{"compound": "low-density amorphous InGaZnO₄ (4.75 g/cm³) containing one interstitial O₂ molecule", "system": "void-adjacent site whose q = 0 configuration is triplet O₂ with neither O metal-bound", "method": "HISS", "remark": "a learned potential made the glass; not checked against measurements, and a related check on crystals missed; one site in one model", "effective correlation energy U [eV]": 0.39}
{"compound": "a Si vacancy near the interface of SiO2 on the polar faces of 4H-SiC", "system": "0.7 Å into the 4H-SiC from interface 1, the Si face, (0001), of 4H-SiC against SiO2, at a site bonded to 3 C + 1 O", "method": "hybrid DFT (HSE06)", "remark": "one site in one model; the defect moves or rebonds away from this site; includes a wider rearrangement of the stack; this method missed its lab check", "effective correlation energy U (charge +1) [eV]": 1.05}